With r2SCAN-D4//ωB97X-D3(BJ), we obtain for the gas-phase dissociative electron attachment e⁻ + SiMe(CF3) → Si(CF3) + CH3⁻ (remark: not checked against measurements) a thermochemical threshold at 0 K of 3.18 eV.
With ωB97M-V//ωB97X-D3(BJ), we obtain for the gas-phase electron-impact dissociative ionization e + SiCl₂Br → SiCl₂⁺ + Br + 2e (remark: not checked against measurements) a thermochemical threshold at 0 K of 11.56 eV.
Calculations on the fragmentation of gaseous SbO₂(OH) into SbO₂ and OH⁻ upon electron capture with B2GP-PLYP-D3(BJ)//ωB97X-D3(BJ) (remark: not checked against measurements) yield a thermochemical threshold at 0 K of 1.16 eV.
Calculations on the gas-phase dissociative ionization e⁻ + Rh(iPr-amd)(CO) → Rh(iPr-amd)⁺ + CO + 2 e⁻ (iPr-amd: N,N'-diisopropylacetamidinato) with B2GP-PLYP-D3(BJ)//ωB97X-D3(BJ) (remark: not checked against measurements) yield a thermochemical threshold at 0 K of 8.80 eV.
Calculations on the gas-phase ion-pair formation e⁻ + MoCp(OMe) → Mo(OMe)⁺ + Cp⁻ + e⁻ with ωB97M-V//ωB97X-D3(BJ) (remark: not checked against measurements) yield a thermochemical threshold at 0 K of 9.53 eV.
With PBE0-D3(BJ)//ωB97X-D3(BJ), we obtain for the gas-phase dissociative ionization e⁻ + AlCpMe2 → AlCpMe + CH3⁺ + 2 e⁻ (remark: not checked against measurements) a thermochemical threshold at 0 K of 13.15 eV.
Calculations on the gas-phase dissociative ionization e⁻ + BMe2(OSiMe3) → BMe(OSiMe3)⁺ + CH3 + 2 e⁻ with r2SCAN-D4//ωB97X-D3(BJ) (remark: not checked against measurements) yield a thermochemical threshold at 0 K of 9.17 eV.
With PBE0-D3(BJ)//ωB97X-D3(BJ), we obtain for the gas-phase electron-impact dissociative ionization e + BaH₂ → BaH⁺ + H + 2e (remark: not checked against measurements) a thermochemical threshold at 0 K of 7.12 eV.
With B2GP-PLYP-D3(BJ)//ωB97X-D3(BJ), we obtain for the gas-phase dissociative ionization e⁻ + CF2I → CF2⁺ + I + 2 e⁻ (remark: not checked against measurements) a thermochemical threshold at 0 K of 12.07 eV.
With ωB97M-V//ωB97X-D3(BJ), we obtain for the gas-phase ion-pair formation e⁻ + TaMeCl2 → TaCl2⁺ + CH3⁻ + e⁻ (remark: not checked against measurements; a ground state's spin is unsure) a thermochemical threshold at 0 K of 10.78 eV.
Calculations on dissociative electron ionisation of an isolated CF₂ICF₂I molecule giving neutral CF₂ICFI, F⁺ and 2 outgoing electrons (parent molecule: tetrafluoro-1,2-diiodoethane) with ωB97M-V//ωB97X-D3(BJ) yield a thermochemical threshold at 0 K of 22.27 eV.
With CCSD(T)//ωB97X-D3(BJ), we obtain for the gas-phase dissociative electron attachment e⁻ + AsH2(OMe) → AsH(OMe)⁻ + H (remark: not checked against measurements) a thermochemical threshold at 0 K of 1.93 eV.
With PBE0-D3(BJ)//ωB97X-D3(BJ), we obtain for the electron-induced heterolysis AlCl₂(NCO) → AlCl₂⁺ + NCO⁻ in the gas phase (remark: not checked against measurements) a thermochemical threshold at 0 K of 9.55 eV.
Calculations on the gas-phase electron-impact dissociative ionization e + TaF₃Cl₂ → TaF₃Cl⁺ + Cl + 2e with PBE0-D3(BJ)//ωB97X-D3(BJ) (remark: not checked against measurements) yield a thermochemical threshold at 0 K of 11.62 eV.
Calculations on the reaction WOBr₂(g) + e⁻ → WBr₂(g) + O⁻(g) with r2SCAN-D4//ωB97X-D3(BJ) (remark: not checked against measurements; a ground state's spin is unsure) yield a thermochemical threshold at 0 K of 6.34 eV.
Calculations on the gas-phase dissociative electron attachment e⁻ + AlEt3 → AlEt2 + C2H5⁻ with ωB97M-V//ωB97X-D3(BJ) (remark: not checked against measurements) yield a thermochemical threshold at 0 K of 3.60 eV.
With PBE0-D3(BJ)//ωB97X-D3(BJ), we obtain for dissociative electron ionisation of an isolated ZnCl(OSiH₃) molecule giving neutral Zn(OSiH₃), Cl⁺ and 2 outgoing electrons (remark: not checked against measurements) a thermochemical threshold at 0 K of 17.37 eV.
Calculations on the gas-phase DI process e⁻ + Y(NH₂)₃ → 2e⁻ + Y(NH₂)₂⁺ + NH₂ with ωB97M-V//ωB97X-D3(BJ) (remark: not checked against measurements) yield a thermochemical threshold at 0 K of 9.66 eV.
Calculations on the gas-phase dissociative electron attachment e⁻ + dmbd → CH3C(CH2)C(CH)CH3 + H⁻ (parent molecule: 2,3-dimethyl-1,3-butadiene) with B2GP-PLYP-D3(BJ)//ωB97X-D3(BJ) (remark: not checked against measurements) yield a thermochemical threshold at 0 K of 4.21 eV.
Calculations on the gas-phase ion-pair formation e⁻ + AgBr → Ag⁺ + Br⁻ + e⁻ with ωB97M-V//ωB97X-D3(BJ) (remark: not checked against measurements) yield a thermochemical threshold at 0 K of 6.90 eV.
With ωB97M-V//ωB97X-D3(BJ), we obtain for the gas-phase dissociative ionization e⁻ + InH2(NEtMe) → InH(NEtMe)⁺ + H + 2 e⁻ (remark: not checked against measurements) a thermochemical threshold at 0 K of 9.29 eV.
With B2GP-PLYP-D3(BJ)//ωB97X-D3(BJ), we obtain for the gas-phase dissociative electron attachment e⁻ + SnEtCl2 → SnCl2⁻ + C2H5 (remark: not checked against measurements) a thermochemical threshold at 0 K of -0.75 eV.
Calculations on the gas-phase ion-pair dissociation e⁻ + HN₃ → NNN⁺ + H⁻ + e⁻ (parent molecule: hydrazoic acid) with ωB97M-V//ωB97X-D3(BJ) (remark: not checked against measurements) yield a thermochemical threshold at 0 K of 13.92 eV.
With ωB97M-V//ωB97X-D3(BJ), we obtain for the gas-phase dissociative ionization e⁻ + RhCp(CO)(py) → Rh(CO)(py) + Cp⁺ + 2 e⁻ (py: pyridine) (remark: not checked against measurements) a thermochemical threshold at 0 K of 11.29 eV.
With PBE0-D3(BJ)//ωB97X-D3(BJ), we obtain for the gas-phase dissociative ionization e⁻ + NiCl2(NCMe) → NiCl(NCMe) + Cl⁺ + 2 e⁻ (NCMe: acetonitrile) (remark: not checked against measurements; the double hybrid and the other functionals disagree) a thermochemical threshold at 0 K of 15.98 eV.
With PBE0-D3(BJ)//ωB97X-D3(BJ), we obtain for the gas-phase dissociative electron attachment e⁻ + WCpH2 → WCpH⁻ + H (remark: not checked against measurements; a ground state's spin is unsure) a thermochemical threshold at 0 K of 2.25 eV.
With ωB97M-V//ωB97X-D3(BJ), we obtain for the gas-phase electron-impact dissociative ionization e + YCl₂Br → YClBr⁺ + Cl + 2e (remark: not checked against measurements) a thermochemical threshold at 0 K of 11.90 eV.
With B2GP-PLYP-D3(BJ)//ωB97X-D3(BJ), we obtain for the gas-phase ion-pair dissociation e⁻ + MnF₂ → MnF⁺ + F⁻ + e⁻ (remark: not checked against measurements) a thermochemical threshold at 0 K of 10.17 eV.
With ωB97M-V//ωB97X-D3(BJ), we obtain for the gas-phase dissociative ionization e⁻ + MoCp2F → MoCpF⁺ + Cp + 2 e⁻ (remark: not checked against measurements) a thermochemical threshold at 0 K of 10.10 eV.
Calculations on the gas-phase dissociative ionization e⁻ + tBu-dad → (CH3)3CNCH⁺ + (CH3)3CNCH + 2 e⁻ (parent molecule: 1,4-di-tert-butyl-1,4-diazabutadiene) with r2SCAN-D4//ωB97X-D3(BJ) yield a thermochemical threshold at 0 K of 9.67 eV.
With B2GP-PLYP-D3(BJ)//ωB97X-D3(BJ), we obtain for the gas-phase dissociative electron attachment e⁻ + CF3CH=CHF → CF3CHCF⁻ + H (parent molecule: (E)-1,3,3,3-tetrafluoropropene) (remark: not checked against measurements) a thermochemical threshold at 0 K of 2.47 eV.
Calculations on the gas-phase dissociative ionization e⁻ + BMe2 → BMe + CH3⁺ + 2 e⁻ with B2GP-PLYP-D3(BJ)//ωB97X-D3(BJ) (remark: not checked against measurements) yield a thermochemical threshold at 0 K of 13.00 eV.